Computed values

tetragonal SrWO$_{4}$(112) grown on cubic Ge(111), coincidence cell 2; r2SCAN+rVV10 with HSE06 band edges; valence offset (film less substrate) -4.27 eV; conduction offset (film less substrate) 1.01 eV
a-Sc$_{0.7}$B$_{0.3}$O$_{1.5}$/4H-SiC gate stack; dielectric-dependent PBE0 (remark: a learned potential made the glass); theoretical insulator gap 6.71 eV
rhombohedral KDyS$_{2}$(0001) grown on orthorhombic AgCuS(100); r2SCAN+rVV10 with HSE06 band edges (remark: 4f levels left out); valence offset (film less substrate) -0.138 eV; conduction offset (film less substrate) 1.89 eV
antifluorite Rh$_{2}$P(100)/cubic RbCaF$_{3}$(100) junction, coincidence cell 2; r2SCAN+rVV10 (remark: this method failed a lab check: work of separation); work of separation 0.843 J/m²
tetragonal LaOF(100)/tetragonal CuGaSe$_{2}$(110) junction; r2SCAN+rVV10; work of separation 1.21 J/m²; shortest distance across 1.87 Å; interface dipole -2.77 eV
Al0.375Ga0.625As0.5625Sb0.4375/In0.375Al0.625As on In0.375Al0.625As(001); HSE06 + spin-orbit coupling; electron barrier from the first layer into the second -0.129 eV; hole barrier from the first layer into the second 0.580 eV; theoretical first layer's gap 1.28 eV; theoretical second layer's gap 1.73 eV
Fm-3m Pt(111) on R-3c NdAlO3(0001); r2SCAN+rVV10 with HSE06 band edges (remark: this method failed a lab check: a barrier's change between two metals on one substrate; 4f levels left out); electron barrier 2.59 eV; hole barrier 3.09 eV
hexagonal BaAg$_{5}$(10-10)/rhombohedral Ti$_{2}$O$_{3}$(11-20) junction, coincidence cell 2; r2SCAN+rVV10; work of separation 1.22 J/m²; shortest distance across 2.62 Å; contact potential -1.03 eV
fcc Cu(100)/cubic RuS$_{2}$(100) junction; r2SCAN+rVV10; shortest distance across 2.27 Å; interface dipole 0.0538 eV
orthorhombic Rb$_{2}$ZnCl$_{4}$(001) grown on wurtzite-stannite Cu$_{2}$ZnSiS$_{4}$(010); r2SCAN+rVV10 with HSE06 band edges; valence offset (film less substrate) -2.31 eV; conduction offset (film less substrate) 0.949 eV
trigonal AgScSe$_{2}$(10-12) grown on rhombohedral ScBO$_{3}$(10-14); r2SCAN+rVV10 with HSE06 band edges; valence offset (film less substrate) 3.57 eV; conduction offset (film less substrate) -1.39 eV
ε-ZnO$_{2}$H$_{2}$(001) grown on rhombohedral Al$_{2}$O$_{3}$(01-12); r2SCAN+rVV10 with HSE06 band edges; valence offset (film less substrate) -0.327 eV; conduction offset (film less substrate) -3.60 eV